Simulation summary

Formula, Case, Functional, Remark, (+2/+1) thermodynamic transition level above the valence band edge [eV], (+2/+1) thermodynamic transition level below the conduction band edge [eV], (+1/0) thermodynamic transition level above the valence band edge [eV], Donor ionization energy (+1/0) [eV], Acceptor ionization energy (0/−1) [eV], (0/−1) thermodynamic transition level below the conduction band edge [eV]
fluorite calcium difluoride, As incorporated on the F sublattice, r2SCAN with HSE06 band edges, the host's gap may be too narrow, 5.07, 4.38, 5.48, 3.96, 5.98, 3.47